Simulation summary

With RPBE//rev-vdW-DF2, we obtain for the reaction Ti(CH3)Cl* → TiCl* + CH3* on Al-terminated Al3Ti(110) an E_TS − E_IS, with the adsorbed reactant as initial state of 0.62 eV.

Calculations on the reaction SiFI* → SiF* + I* on Si-terminated Mo3Si(110) with optB88-vdW//rev-vdW-DF2 (remark: the same calculation in rev-vdW-DF2 missed its lab check) yield an E_TS − E_IS, with the adsorbed reactant as initial state of 0.20 eV.

Calculations on the surface reaction CH3Cl_ads → CH3_ads + Cl_ads on single-crystal Ir(111) with r²SCAN+rVV10//rev-vdW-DF2 (remark: the same calculation in rev-vdW-DF2 missed its lab check; a stray imaginary mode, so a lower structure may lie near; the program warned about an electronic state) yield an E_TS − E_IS, with the adsorbed reactant as initial state of 1.07 eV and a transition-state energy referenced to the vapor-phase reactant of 0.32 eV.

With optB88-vdW//rev-vdW-DF2, we obtain for the dissociation of adsorbed OSiO into adsorbed SiO and O on the Al/Rh-terminated RhAl(110) surface (remark: the same calculation in rev-vdW-DF2 missed its lab check) an E_TS − E_IS, with the adsorbed reactant as initial state of 0.94 eV.

With optB88-vdW//rev-vdW-DF2, we obtain for the reaction O2* → 2 O* on Ru(0001) precovered with 1.3 dmbd per nm² (1.59 nm² cell, dmbd: 2,3-dimethylbutadiene) (remark: the same calculation in rev-vdW-DF2 missed its lab check on clean surfaces' barriers; an adsorbed state may be short-lived) an E_TS − E_IS, with the adsorbed reactant as initial state of 0.01 eV.

Calculations on the reaction SiFI* → SiI* + F* on Si-terminated ZrSi2(021) (axes c < a < b) with r²SCAN+rVV10//rev-vdW-DF2 (remark: the same calculation in rev-vdW-DF2 missed its lab check) yield an E_TS − E_IS, with the adsorbed reactant as initial state of 0.74 eV.

Calculations on the dissociation of adsorbed CH2CHCC into adsorbed CHCHCC and H on the Al/Co-terminated CoAl(110) surface with rev-vdW-DF2 (remark: this method missed its lab check) yield an E_TS − E_IS, with the adsorbed reactant as initial state of 0.20 eV.

With r²SCAN+rVV10//rev-vdW-DF2, we obtain for the reaction Al(iPr-amd)(C2H5)2* → Al(C2H5)2* + iPr-amd* on Al-terminated θ-CuAl2(001) (iPr-amd: N,N'-diisopropylacetamidinate) (remark: the same calculation in rev-vdW-DF2 missed its lab check; the saddle has no imaginary mode on a rigid slab; DFT didn't follow the whole path) an E_TS − E_IS, with the adsorbed reactant as initial state of 0.79 eV and a transition-state energy referenced to the vapor-phase reactant of -0.35 eV.

With rev-vdW-DF2, we obtain for dissociation of adsorbed AlH(CH3) into Al(CH3)* and H* on Al-terminated RuAl(100) (remark: this method missed its lab check) an E_TS − E_IS, with the adsorbed reactant as initial state of 0.91 eV.

Calculations on the reaction Al(N(CH3)2)2(MeCp)* → Al(N(CH3)2)2* + (MeCp)* on Al/Sc-terminated Al3Sc(111) with optB88-vdW//rev-vdW-DF2 (remark: the same calculation in rev-vdW-DF2 missed its lab check) yield an E_TS − E_IS, with the adsorbed reactant as initial state of 0.38 eV and a transition-state energy referenced to the vapor-phase reactant of -1.92 eV.

Calculations on the surface reaction Mo(C6H6)(CO)3_ads → Mo(C6H6)(CO)2_ads + CO_ads over Mo(110) with optB88-vdW//rev-vdW-DF2 (remark: the same calculation in rev-vdW-DF2 missed its lab check; it probably has a faster way to split) yield an E_TS − E_IS, with the adsorbed reactant as initial state of 0.49 eV and a transition-state energy referenced to the vapor-phase reactant of -4.57 eV.

With optB88-vdW//rev-vdW-DF2, we obtain for the reaction Rh(Me-amd)* → Rh(CH3NC(CH3)NCH2)* + H* on Rh(111) (Me-amd: N,N'-dimethylacetamidinate) (remark: the same calculation in rev-vdW-DF2 missed its lab check) an E_TS − E_IS, with the adsorbed reactant as initial state of 0.69 eV.

Calculations on SiI3_ads → SiI2_ads + I_ads on silicon-terminated tetragonal MoSi2(112) with r²SCAN+rVV10//rev-vdW-DF2 (remark: the same calculation in rev-vdW-DF2 missed its lab check) yield an E_TS − E_IS, with the adsorbed reactant as initial state of 0.47 eV.

With r²SCAN+rVV10//rev-vdW-DF2, we obtain for dissociation of adsorbed Si3H8 into adsorbed SiH3SiH2SiH2 and an adsorbed H atom on Si-terminated PtSi(011) (axes b < a < c) (remark: the same calculation in rev-vdW-DF2 missed its lab check) an E_TS − E_IS, with the adsorbed reactant as initial state of 0.18 eV and a transition-state energy referenced to the vapor-phase reactant of -0.33 eV.

Calculations on scission of surface-bound CCHNC into surface-bound CHC and CN on the Co/Si termination of CoSi(100) with r²SCAN+rVV10//rev-vdW-DF2 (remark: the same calculation in rev-vdW-DF2 missed its lab check; the slab's lower magnetic state isn't used) yield an E_TS − E_IS, with the adsorbed reactant as initial state of 1.01 eV.

Calculations on the surface reaction WOI_ads → WI_ads + O_ads on single-crystal W(110) with r²SCAN+rVV10//rev-vdW-DF2 (remark: the same calculation in rev-vdW-DF2 missed its lab check) yield an E_TS − E_IS, with the adsorbed reactant as initial state of 0.73 eV.